Calculated properties

compound & symmetry & system & functional & remark & result \\
\hline
Ca$_{2}$TiO$_{4}$ & P4$_{1}$22 & +1% uniaxial strain along [001] & HSE06 & - & calculated smallest direct gap 4.928 eV; ΔE vs. the undeformed cell 0.085 meV per atom; σ$_{uniaxial}$ (tensile > 0) 0.510 GPa \\
CsK2MnSe4 & I-42m & spins up-up-down & r2SCAN & - & total magnetic moment per atom 0.08 Bohr magnetons per atom \\
Y2Hf2Rh3 & R-3m & - & SevenNet-0 (machine-learned potential) & - & VRH shear modulus G 17.94 GPa; modulus of elasticity (Hill average) 50.21 GPa; elastic stiffness constant C$_{11}$ 107.1 GPa; elastic stiffness constant C$_{12}$ 80.78 GPa; elastic stiffness constant C$_{13}$ 71.31 GPa; elastic stiffness constant C$_{33}$ 93.10 GPa \\
Au$_{2}$SnSb & P$\bar{6}$m2 & - & vdW-DF2 & - & enthalpy of formation 0.03 eV/atom \\
KNa2AsO4 & I-42m & - & PBEsol & - & density 3.082 g/cc; ⟨d$_{NN}$⟩ 1.999 angstrom; unit-cell parameter a 5.745 angstrom; cell length c 7.313 angstrom; mean Na-site bond distance (CN = 4) 2.288 angstrom \\
Ga$_{5}$Al$_{3}$N$_{4}$Sb$_{4}$ & R3m & - & PBEsol & - & density of states N(E) averaged over approximately E$_{F}$ ± 0.4 eV 0.270 states/eV per atom \\
GaBi$_{5}$ & C2/c & at 6 GPa & r2SCAN+rVV10 & - & calculated band gap E$_{g}$ 0.00 eV \\
Ga4Al4TeSe7 & P3m1 & -1.5% biaxial strain in the (0001) plane & TASK & - & calculated smallest direct gap 2.333 eV \\
Mn$_{2}$Ni$_{4}$PtPd & Pmmm & +0.75% biaxial strain in the (001) plane & HISS & - & total magnetic moment per atom 1.63 Bohr magnetons per atom \\
YMn3Zn9 & C2/m & - & r2SCAN & not the ground state & density of states N(E) averaged over approximately E$_{F}$ ± 0.4 eV 0.487 states/eV per atom; spin polarization near E$_{F}$ -19.84 %; largest local spin magnetic moment μ$_{spin}$ 3.812 Bohr magnetons \\
LaAu4Ga3 & P4/mmm & - & HISS & - & density of states N(E) averaged over approximately E$_{F}$ ± 0.2 eV 0.398 states/eV per atom \\
Ti$_{3}$SeTe$_{5}$ & P3m1 & +3% shear strain between [1-100] and [11-20] & rev-vdW-DF2 & - & density of states N(E) averaged over approximately E$_{F}$ ± 0.2 eV 0.494 states/eV per atom; ΔE vs. the undeformed cell 2.590 meV per atom; shear stress σ$_{s}$ 1.038 GPa \\
PbGe11Si2 & R3m & - & GFN1-xTB (tight binding) & - & density of states N(E) averaged over approximately E$_{F}$ ± 0.4 eV 0.111 states/eV per atom \\
Cs$_{2}$CaZn$_{2}$S$_{4}$ & C2/m & - & PET-OMAD-S (machine-learned potential) & - & cell volume per atom 25.5 Å³/atom \\
NbPd & P4/mmm & - & MACE-MPA-0 (machine-learned potential) & - & lowest ω$_{opt}$(Γ) (< 0 if imaginary) 128.0 1/cm \\
C6H6N2O2Se & P-1 & - & M05-2X & - & calculated band gap E$_{g}$ 6.13 eV \\
L12 NbRu3 & Pm-3m & +2.4% uniaxial strain along [110], other dimensions held & vdW-DF3-opt1 & - & density of states N(E) averaged over approximately E$_{F}$ ± 0.2 eV 1.187 states/eV per atom; Fermi-surface average of v$_{F}$ 4.547 10⁵ m/s \\
TaNb$_{10}$ & C2/m & +1% biaxial strain in the (001) plane & PBEsol & - & density of states N(E) averaged over approximately E$_{F}$ ± 0.4 eV 1.382 states/eV per atom; ΔE vs. the undeformed cell 1.721 meV per atom; half-trace of the in-plane stress tensor (compression negative) 1.860 GPa \\
TaAlSi & P3$_{1}$12 & - & PET-OMat-S (machine-learned potential) & - & VRH shear modulus G 88.21 GPa; modulus of elasticity (Hill average) 222.4 GPa; elastic stiffness constant C$_{11}$ 279.2 GPa; elastic stiffness constant C$_{12}$ 69.35 GPa; elastic stiffness constant C$_{13}$ 82.07 GPa; elastic stiffness constant C$_{33}$ 385.5 GPa \\
SrEuAu$_{4}$Sn$_{4}$ & P4mm & - & PET-OMat-S (machine-learned potential) & - & enthalpy of formation -0.58 eV/atom \\
PbCa$_{2}$CuSi$_{2}$O$_{8}$ & P$\bar{3}$m1 & - & MVS & - & total magnetic moment per atom 0.07 Bohr magnetons per atom \\
NbRu$_{4}$Al$_{3}$ & Cmmm & - & HISS & - & cell volume per atom 13.6 Å³/atom \\
paramontroseite VO2 & Pnma & +2% uniaxial strain along [001], other dimensions held & BEEF-vdW & - & total magnetic moment per atom 0.33 Bohr magnetons per atom \\
Ag2 Be1 Se3 Si1 Te1 & P1 & - & PET-MAD-S 1.6 (machine-learned potential) & - & cell volume per atom 23.7 Å³/atom \\